DFT results

chalcopyrite CuAlS2 by PBEsol → ΔH_f -0.84 eV/atom
Sr2CuSi [R3m], neutral point defect H_i, simulation box of 28 atoms by r2SCAN → N(E) within ~0.4 eV of E_F 0.551 states/eV per atom
ordered Cd0.2Hg0.8Se0.4Te0.6(100) slab [I-4m2], 6.8 Å thick film by PBEsol → calculated band gap 0.52 eV
DyTl3 [Pm-3m], point defect Cd_Tl, 1 out of 24 by HSE06 (remark: doubtful: the cells may be in different spin or electronic states, so their differences needn't come from the stated change) → N(E) within ~0.4 eV of E_F 0.288 states/eV per atom, spin polarization P close to the Fermi level 0.59 %, net magnetic moment of the simulation cell (spin only) 40.85 μ_B, max. atomic spin moment m_s 5.098 μ_B
WTi3O8 [C2/m], neutral O vacancy (site 1 of 3), 36-atom cell by HSE06 → N(E) within ~0.4 eV of E_F 0.119 states/eV per atom, spin polarization P close to the Fermi level 41.05 %, net magnetic moment of the simulation cell (spin only) 2 μ_B, max. atomic spin moment m_s 0.556 μ_B
ScCuSnS3 [Cmc21] by WC (remark: doubtful: it includes the strain energy of another functional's geometry) → ΔH_f -1.05 eV/atom
HfZrSn2S8 [C2/m] by PBEsol → ΔH_f -0.94 eV/atom
Ta2MoPd(110) slab [P4/mmm], 11.4 Å thick film by WC (remark: doubtful) → N(E) within ~0.2 eV of E_F 0.736 states/eV per atom
Ga3PSb2 [Pmm2], point defect Te_Sb (site 3 of 3), 1 out of 8 by PET-OMat-S (machine-learned potential) → substitution energy -0.12 eV
Ni5AsSe2 [Fmmm] by r²SCAN+D3(BJ) → V/N 14.3 A^3/atom
Ti6RuSi11 [P1], close dopant pair by PBEsol (remark: doubtful) → pair interaction energy (negative = attractive) -0.401 eV
Hf2CS [R3m] by AM05 → N(E) within ~0.4 eV of E_F 0.145 states/eV per atom
RbBe2F5 [C2], point defect Cs_Rb, 25% Cs substitution by PBEsol → calculated maximum gap around the Fermi energy 7.220 eV, calculated E_LUMO − E_HOMO 7.220 eV
VNbO4(001) slab [P2/c], 7.5 Å thick film by r2SCAN → CBM depth below vacuum 4.56 eV
MgAgCl3(110) slab [P21/m], 13.1 Å thick film by HISS (remark: doubtful: it includes the strain energy of another functional's geometry) → specific surface energy 0.21 J/m2
stannite Zn2CuGaS4 by PBEsol → hole conductivity effective mass (directional harmonic mean) 0.424 m_0, G_VRH 36.20 GPa, E_VRH 94.83 GPa, elastic stiffness coefficient c11 112.4 GPa, elastic stiffness coefficient c12 68.13 GPa, elastic stiffness coefficient c13 68.40 GPa
K2H2MnOF5 [P21/m], point defect P_O, 1 out of 4 by r2SCAN (remark: not the ground state) → calculated E_LUMO − E_HOMO 0.743 eV
In4NP2As [P1], Fe substituting for In (site 3 of 4), 1 in 16 by mBEEF (remark: doubtful: the moment doesn't fit the electron count, so bands are partly filled on this k-mesh) → net magnetic moment of the simulation cell (spin only) 4.89 μ_B, max. atomic spin moment m_s 3.741 μ_B
RbLiCd3O4 [Cm] by PBEsol → lattice parameter a 11.92 Å, unit-cell edge length b 3.666 Å, unit-cell edge length c 8.631 Å, theoretical density 5.956 g/cc, mean NN distance 2.164 Å, β angle of the conventional unit cell 133.1 degrees
LaInAl [Pnma], point defect Tl_In, 12.5% Tl substitution by r2SCAN → N(E) within ~0.4 eV of E_F 0.638 states/eV per atom
KV2Br2Cl4 [C2] by LDA → net magnetic moment μ 0.56 μB per atom
Mg2Zn3Ga4 [Fmmm] by PET-OMAD-S (machine-learned potential) (remark: without LO-TO splitting) → maximum zone-center phonon frequency (no LO-TO splitting) 251 cm^-1
Na2GeO3 [Cm] by HSE12 → calculated maximum gap around the Fermi energy 5.422 eV, calculated E_LUMO − E_HOMO 5.422 eV
LaPS [Pnma], Si substituting for P, 1 in 8 by r²SCAN+D3(BJ)-ATM → substitution energy 1.26 eV
Pb4CdTe5 [C2/m], (100) surface, 11.6 Å film by HSE06 → valence band maximum below the vacuum level 4.76 eV
PtSeTe(001) slab [P21/m], 13.6 Å thick film by r2SCAN (remark: doubtful: it includes the strain energy of another functional's geometry) → specific surface energy 0.68 J/m2
CoPd2Ni9 [P4/mmm], neutral point defect V_Pd, simulation box of 48 atoms by r2SCAN → average displacement of first-nearest-neighbor atoms away from the defect site -0.070 Å, largest displacement magnitude among host-lattice atoms 0.083 Å
Sr2TiTaO6 [Fm-3m], point defect Rb_Sr, 1 out of 8 by HSE06 (remark: doubtful: it includes the strain energy of another functional's geometry) → substitution energy 1.38 eV
ordered Sc0.25In0.5Ga0.25N [R3m], point defect Mg_In (site 2 of 2), 1 out of 8 by PBEsol → calculated maximum gap around the Fermi energy 1.385 eV, calculated E_LUMO − E_HOMO 0.000 eV
SrI2 [Pbca], (010) surface, 22.7 Å film by r2SCAN → CBM depth below vacuum 2.52 eV
FeSc2SiGe [Imm2] by HISS → N(E) within ~0.4 eV of E_F 0.236 states/eV per atom
ZnGaSnSb3 [Imm2], (010) surface, 8.9 Å film by LDA → valence band maximum below the vacuum level 4.62 eV